DFT results

When La3Pt2Ge2 [Immm, orthorhombic] is calculated with PBEsol, the atomic volume is 24.5 Å³/atom. We ran rev-vdW-DF2 on Ga5BN6 [P-62m, hexagonal] and found that its atomic volume is 12.8 Å³/atom. We ran PBEsol on TiAuZn2 [F-43m, cubic] and found that its atomic volume is 15.1 Å³/atom. We ran r2SCAN on BaHfWN4 [P21/m] and found that its atomic volume is 16.8 Å³/atom. We ran r2SCAN on Ta5Pt [Cmmm] and found that its atomic volume is 17.4 Å³/atom. We ran PBEsol on Ti4TaAl5 [P2/m, monoclinic] and found that its atomic volume is 15.9 Å³/atom. We ran r2SCAN on PtO2 [Pa-3, cubic] and found that its atomic volume is 10.0 Å³/atom. When Al8C2S7O [Cm, monoclinic] is calculated with r2SCAN, the atomic volume is 18.6 Å³/atom. We ran CHGNet 0.3.0 (machine-learned potential) on MnScBiFeO6 [R3, rhombohedral] and found that its atomic volume is 12.0 Å³/atom. When Na2UI6 [R-3] is calculated with LDA+U (remark: doubtful: the run may have ended in a false, metastable or unconverged electronic or spin state), the atomic volume is 36.4 Å³/atom. We ran r2SCAN on Fe5MnCoNi5 [Cm, monoclinic] and found that its atomic volume is 11.4 Å³/atom. We ran MACE-MPA-0 (machine-learned potential) on Rh3Ni2CuAl6 [C2/m, monoclinic] and found that its atomic volume is 13.0 Å³/atom.